PBEsol on HSE06 geometries predicts that V_Zn-Hf_In in IGZO (space group P2/m, No. 10) (Ga and Zn ordered in rows, charge 0, spin 1/2, on the In site with 6 O at a mean 2.19 Å, about C1 symmetry, nucleus: O with 1 Hf at 2.00 Å and 2 In at 2.11 Å, 3.06 Å from the atom with the most spin) (remark: this charge is never the stable one; the sign means little, as η is near 1) has a ¹⁷O quadrupole coupling constant of 2.20 MHz. HSE06 hybrid DFT predicts that V_Si-Zr_Si in α-quartz silicon dioxide (charge -1, spin 1/2, about C1 symmetry, nucleus: Si with 4 O at 1.61 to 1.62 Å, 4.15 Å from the atom with the most spin) has a Voronoi atomic spin population ρ of 0.000 electrons. HSE06-D3(BJ)//r²SCAN+rVV10 gives (cyclopentadienyl)tris(dimethylamido)hafnium adsorbed on a full inhibitor layer of methanethiol (bound by MeSH + OH* → CH3S* + H2O; 3.3 per nm²), less one molecule per cell, on a-HfO2 with an OH site density of 6.7 sites/nm² (A = 1.19 nm² per cell) (remark: not checked against measurements; one patch of a glass that a learned potential made) a molecular ΔE_ads (negative for binding) of -1.50 eV. r²SCAN on r²SCAN+rVV10 geometries predicts that a surface O atom (bonded to Ru, and to Si of the adsorbate; 0.9 Å above the adsorbate-free surface's top heavy atom) beside reacted SiH3 (split into SiH2 (on O and Ru) and H (on Ru)) on O-precovered Ru(0001) (0.25 ML, hcp sites, 2×2) (areal coverage of 0.99 per square nanometer) (remark: other products may be lower) has a ground-state partial charge on O from Bader analysis of -1.31 e and a Bader charge on core-ionised O, counting the hole's positive charge of -0.85 e.